Simulation summary

| crystal | space group | case | theory | remark | result | lab value |
|---|---|---|---|---|---|---|
| Ga₂In₂PSb₃ | No. 160 | - | PET-MAD-S 1.6 (machine-learned potential) | - | Hill-averaged shear modulus GH 23.87 GPa; Hill-averaged Young's modulus 61.31 GPa; single-crystal elastic constant C11 77.07 GPa; single-crystal elastic constant C12 29.78 GPa; single-crystal elastic constant C13 28.85 GPa; single-crystal elastic constant C33 99.31 GPa | - |
| BaPtSb | No. 187 | Pb incorporated on the Sb sublattice (PbSb), 1 out of 8 | DFT-PBEsol | doubtful | average DOS within approximately ±0.4 eV of the Fermi level 0.602 states/eV per atom | - |
| ordered Ga₀.₅Al₀.₅Sb (112̄0) | No. 156 | d_slab = 8.7 Å | DFT-PBE | - | E_vac − E_VBM 4.9 eV | - |
| h-Al₂Ti (010) | - | d_slab = 17.9 Å | optB88-vdW | - | work function Φ 4.5 eV | - |
| ε-FeSi (001) | No. 198 | d_slab = 11.1 Å | DFT-PBEsol | doubtful | work function Φ 4.6 eV | - |
| CuAu-ordered GaAlAs2 | P-4m2 | Ge substituting for As, 1 in 16 | DFT-PBEsol | - | calculated largest energy gap near the Fermi level 0.642 eV; calculated energy gap between occupied and unoccupied states 0.000 eV | - |
| Hf₂N₅Ti₂Zr | No. 44 | - | PET-OMat-S (machine-learned potential) | - | softest optical mode frequency at q = 0 (negative if unstable) 115.0 cm^-1 | - |
| CdPbSeTe | No. 156 | - | DFT-PBEsol | - | a-axis length 4.623 Å; c lattice constant 7.866 Å; mass density 6.000 g/cm³; mean nearest-neighbour distance 2.749 Å; separation of the closest pair of atoms 2.649 Å | - |
| ZrTiSe2S2 | P3m1 | Br substituting for S (site 3 of 4), 1 in 12 | r²SCAN+rVV10 | doubtful: it includes the strain energy of another functional's geometry | substitutional energy 0.0 eV | - |
| AsPt (112̄0) | No. 194 | d_slab = 3.9 Å | PET-MAD-S 1.6 (machine-learned potential) | - | surface formation energy 0.4 J/m2 | - |
| Cs2BrI | P4/mmm | (110) surface, 12.4 Å film | HSE06@PBE | - | calculated minimum direct energy gap 4.577 eV | - |
| Sr4HfZrO8 | P2/m | - | SevenNet-l3i5 (machine-learned potential) | - | transverse sound velocity vt of the polycrystalline aggregate 3.090 km s⁻¹; elastic-constant Debye temperature TD 413.3 K | - |
| Al₄MoRu (100) | No. 65 | d_slab = 6.8 Å | DFT-PBE | - | work function Φ 4.4 eV | - |
| ordered Hf₀.₄Zr₀.₆S₂ | No. 12 | ultrathin sheet, 1 monolayer | r²SCAN+D3(BJ) | - | E_vac − E_VBM 6.8 eV | - |
| Ge₃Si₂Sn | No. 119 | - | DFT-PBE | doubtful: it includes the strain energy of another functional's geometry | formation energy from the elements 0.1 eV atom⁻¹ | - |
| matlockite-type BaFI | P4/nmm | (100) surface, 11.5 Å film | RPBE | - | calculated minimum direct energy gap 3.550 eV | - |
| Pb₃S₃Se₂Sn₂ | No. 12 | - | DFT-HSE06 | - | calculated band gap 0.4 eV | - |
| HfTa2Si6 | C222 | - | DFT-PBE | doubtful: it includes the strain energy of another functional's geometry | formation energy from the elements -0.5 eV atom⁻¹ | - |
| Mg₂O₆SiSn | No. 146 | - | DFT-r2SCAN | - | a-axis length 5.029 Å; c lattice constant 13.63 Å | - |
| delta′-NbN | P63/mmc | neutral Nb vacancy, 36-atom cell, N-rich | DFT (LDA) | doubtful: it includes the strain energy of another functional's geometry | energy of formation -0.6 eV | - |
| Zn2CdHg3Te6 | Cm | (010) surface, 20.1 Å film | DFT-PBEsol | - | CBM depth below vacuum 4.3 eV | - |
| O₅Ta₂ (010) | No. 65 | d_slab = 6.5 Å | MACE-MPA-0 (machine-learned potential) | - | surface formation energy 0.7 J/m2 | - |
| ScRh3B | R-3m | C substituting for B, 1 in 7 | DFT-r2SCAN | - | average DOS within approximately ±0.4 eV of the Fermi level 0.477 states/eV per atom | - |
| Ga2Te3 | Cc | (010) surface, 14.2 Å film | RPBE | - | E_vac − E_VBM 4.5 eV | - |
| N₃TaW₂ | No. 187 | - | DFT-PBE | - | average DOS within approximately ±0.2 eV of the Fermi level 0.430 states/eV per atom; Hill-averaged shear modulus GH 174.9 GPa; Hill-averaged Young's modulus 451.7 GPa; single-crystal elastic constant C11 628.7 GPa; single-crystal elastic constant C12 174.2 GPa; single-crystal elastic constant C13 240.6 GPa | - |
| GaSe | - | neutral Se vacancy defect (VSe) in a sheet, Se-rich limit, 36-atom supercell | PBEsol+D3 | - | energy of formation 2.8 eV | - |
| LaLuO₆Y₂ (010) | No. 8 | d_slab = 3.6 Å | DFT-PBEsol | - | surface formation energy 1.1 J/m2 | - |
| CHf₂N | No. 123 | S incorporated on the N sublattice (SN), S doping level: 25% | DFT-PBEsol | - | average DOS within approximately ±0.4 eV of the Fermi level 0.251 states/eV per atom | - |
| GeLi₂Zn (110) | No. 216 | d_slab = 8.6 Å | DFT-PBEsol | - | work function Φ 3.4 eV | - |
| hcp Sc | No. 194 | - | DFT-PBE | - | average DOS within approximately ±0.2 eV of the Fermi level 1.920 states/eV per atom; Fermi-surface average of vF 2.427 10⁵ m/s | - |
| Fe3Ni2 | C2/m | - | MACE-MPA-0 (machine-learned potential) | - | Hill-averaged shear modulus GH 60.53 GPa; Hill-averaged Young's modulus 162.1 GPa; Poisson's ratio (Hill) 0.339; longitudinal sound velocity vl (polycrystalline) 5.516 km s⁻¹; transverse sound velocity vt of the polycrystalline aggregate 2.722 km s⁻¹; elastic-constant Debye temperature TD 402.1 K | Fe0.60Ni0.40 (alloy, Fm-3m): shear modulus 72 GPa (paramagnetic-state modulus) |
| Al₅Co (001) | No. 10 | d_slab = 6.5 Å | DFT-r2SCAN | - | work function Φ 4.1 eV | - |